Calculations on the reaction O-[C4H12NSi]* + MoOCl4 → O-MoCl4(O[C4H12NSi])* at a full inhibitor layer of bis(dimethylamino)dimethylsilane (bound by SiMe2(NMe2)2 + H* → SiC4H12N* + C2H7N; 1.8 per nm²) on amorphous Al2O3 with 7.2 OH per nm² (1.11 nm² cell) with r²SCAN+rVV10 (remark: not checked against measurements; one patch of a glass that a learned potential made; the slab has a lower form) yield an E(adsorbed products) − E(separated reactants) of -0.81 eV.
Calculations on Hf$_{0.5}$Zr$_{0.5}$O$_{2}$ in the tetragonal P42/nmc structure with Ca replacing 6.25% of the cations, charge-balanced by vacancies on 3.12% of the O sites (-2% biaxial strain relative to the polar phase's (111) plane, lowest-energy orientation for this phase, one Hf$_{15}$Zr$_{15}$Ca$_{2}$O$_{62}$ SQS cell) with LDA (remark: not checked against measurements; the tetragonal cell is distorted, and is tetragonal only on average) yield a shortest lattice parameter of the pseudocubic cell of 5.035 Å, an intermediate edge length of the pseudocubic cell of 5.055 Å and a max(a$_{pc}$, b$_{pc}$, c$_{pc}$) of 5.081 Å.
Calculations on an O atom (in C6H18HfN3OZn; bonded to Hf and Zn; accepting an H bond from O) of the adsorbed product of the step Zn-O-H* + Hf(NMe2)4 → Zn-O-Hf(NMe2)3* + HNMe2 (earlier: ZnMe2 binds at O-H and loses Me as CH4, then H2O replaces the grafted group's Me with OH, releasing CH4) on (101) face of alpha-cristobalite SiO$_{2}$ carrying 4.9 hydroxyls per square nanometre as single silanols (adsorbed at a surface density of 0.61 × 10¹⁴ per cm²) with r²SCAN on r²SCAN+rVV10 geometries (remark: the product may have lower forms) yield a Q$_{Bader}$ of O (ground state) of -1.22 e, an O Bader charge (core-hole state, incl. hole charge) of -0.74 e and a change in adsorbate Bader electron population from the ground state to the core-hole state (overestimates electron transfer) of 0.13.
With r2SCAN, we obtain for w-ZnO with a 180° domain wall on (31$\bar{4}$0) (at -1% biaxial strain transverse to the polar axis, IDB* domain wall, kink-to-kink distance 3½ cells, step carried by the kinks already present) (remark: not checked against measurements) an areal energy density of the domain wall of 197.6 mJ/m², an activation energy per unit area for moving the entire domain wall one step of 73.6 mJ/m² and a polarization change across the domain wall of 178.0 μC/cm².
With rev-vdW-DF2, we obtain for the reaction Ir(C2H4)2(acac)* + O* → Ir(C2H4)2* + CH3C(O)2CHC(CH3)O* on Ir(111) (acac: acetylacetonate) (remark: this method puts whole depositions too far uphill) a reaction energy for separately adsorbed reactants and products of -0.35 eV.
With LDA, we obtain for polar orthorhombic (Pca21) Hf0.5Zr0.5O2 with Bi on 18.8% of the cation sites and compensating vacancies on 4.69% of the O sites (stress-free, one quasi-random Hf13Zr13Bi6O61 cell, uniform polarization reversal with oxygen crossing the cation planes, through Pbcm) (remark: the same calculation in r2SCAN+rVV10 missed its lab check; real films switch at far lower fields) an E$_{c}$ (intrinsic, max. path slope, forward) of 18.2 MV/cm and an ideal coercive field from the steepest point of the switching energy profile, backward of 15.8 MV/cm.
Calculations on a free-standing 0.94 nm thick (110) film of cubic Rh (No. 225) (7-layer slab at 300 K, current in the [1$\bar{1}$0] direction, from site projections within atomic spheres) with r2SCAN (remark: magnetic here, unlike the bulk, perhaps spuriously; functionals differ widely on its moments; another spin state competes) yield a fraction of the ballistic conductance carried by layer 1 from the top of 14.3 %, a fraction of the ballistic conductance carried by layer 2 from the top of 14.2 %, a fraction of the ballistic conductance carried by layer 3 from the top of 13.5 % and a fraction of the ballistic conductance carried by layer 4 from the top of 16.0 %.
Calculations on an Al dopant on a Sn site in rutile SnO$_{2}$ (No. 136) (charge +1, spin 1, about C1 symmetry, nucleus: Sn with 6 O at 2.06 to 2.08 Å, 4.67 Å from the atom with the most spin) with HSE06 yield a spin density integrated over the atom's Voronoi cell of 0.000 electrons and an atomic d spin population ρ$_{d}$ (PAW sphere) of 0.001 electrons.
Calculations on In diffusion by exchange with a vacancy in cubic ScAl$_{3}$ (No. 221) (Al-site substitutional–vacancy pair, vacancy also on the Al site) with optB86b-vdW on r²SCAN geometries (remark: not checked against measurements; activation energies built on it missed their lab check) yield a migration energy for three-dimensional diffusion of 0.99 eV and a peak energy of the highest impurity–vacancy exchange step, measured from the most strongly bound impurity–vacancy pair of 0.79 eV.
Calculations on N_O in amorphous In-Ga oxide (In:Ga = 3:1) (O site, original bond lengths 1.93 Å (Ga) and 2.14, 2.16, 2.27 Å (In), Fermi energy at the CBM, relative to ½N$_{2}$ and ½O$_{2}$) with HISS (remark: a learned potential made the glass; not checked against measurements, and a related check on crystals missed; one site in one model) yield a formation energy in charge state +1 of 5.44 eV and a formation energy in charge state -1 of 3.42 eV.
With LAK on r²SCAN geometries, we obtain for an O atom (bonded to 2 In, 1 Ga and 1 Zn; 3.73 Å from the defect) at interstitial H (charge -1; as a hydroxyl; nearest metals Zn at 2.5 Å, Zn at 2.6 Å, In at 2.7 Å, In at 2.9 Å and Zn at 2.9 Å) in amorphous oxide with a metal composition of In:Ga:Zn = 2:1:3 (remark: such values missed their lab check; a learned potential made the glass; it may ionize in a larger cell; metals trap two of the electrons, and in HSE06 such forms are almost never as stable as charge +1) a ¹⁷O C_Q of -2.85 MHz.
With r2SCAN, we obtain for C on O's site next to Si on Hf's site in monoclinic HfO2 (P21/c) (charge -2, at a 4-fold site of O, C1 symmetry, local vibrational mode: the 2nd highest of 2, shared by the defect's Si and C) (remark: its lab check passed, but had no case like this; may lie within the host's longitudinal optical band) a mode frequency (harmonic) of 854 cm^-1, a harmonic frequency with the defect's ²⁸Si replaced by ³⁰Si of 850 cm^-1, a harmonic vibrational wavenumber after ¹²C → ¹³C isotopic substitution of the defect's C of 832 cm^-1 and a harmonic LVM frequency with one ¹⁶O located 2.77 Å from the defect C replaced by ¹⁸O of 852 cm^-1.